First-principles data

* rhombohedral PbCd<sub>4</sub>SeTe<sub>4</sub> (space group #160): GGA-PBEsol (remark: without LO-TO splitting) top optical phonon 171 cm⁻¹
* rhombohedral CdZn<sub>3</sub>S<sub>3</sub>Se (space group #160): SevenNet-0 (machine-learned potential) lowest optical phonon at the zone centre (negative if imaginary) 42.29 cm⁻¹
* tetragonal AgCuIn<sub>2</sub>Te<sub>4</sub> (space group #82), at a pressure of 1 GPa: PET-OMat-S+D3(BJ) (machine-learned potential) (remark: without LO-TO splitting) top optical phonon 180 cm⁻¹
* tetragonal Ti<sub>3</sub>IrRh<sub>2</sub> (space group #123): DFT-LDA density of states within about 0.2 eV of the Fermi level 1.150 states/eV per atom
* cubic Cd<sub>4</sub>SnSiO<sub>8</sub> (space group #216): rMS-RPBEl mean electron mass 0.19 electron masses
* CsBC (space group P63/mmc): HSE (remark: doubtful: it includes the strain energy of another functional's geometry) energy of formation 0.85 eV per atom
* cubic Na<sub>3</sub>ScO<sub>3</sub> (space group #221): GGA-PBEsol calculated band gap 2.22 eV
* orthorhombic Cr<sub>2</sub>InB<sub>2</sub> (space group #65): r2SCAN+rVV10 calculated band gap 0.00 eV
* orthorhombic SnGe<sub>3</sub>Si<sub>6</sub> (space group #44), (100)-plane biaxial strain: +1.5%: PET-MAD-S 1.6 (machine-learned potential) (remark: without LO-TO splitting) top optical phonon 469 cm⁻¹
* Cl3F (space group Cmc21): HSE06+D3 lattice constant a 7.124 Å, lattice constant b 8.474 Å, lattice constant c 7.584 Å, density 1.819 g/cm³, mean distance to the nearest neighbour 1.808 Å, shortest distance from Cl to its first shell of neighbours 1.648 Å
* Cs2ThBr2I4 (space group C2/m): r²SCAN (remark: doubtful) mean electron mass 6.02 electron masses
* cubic HfMnCuRh (space group #216): GGA-PBEsol volume 15.0 Å³ per atom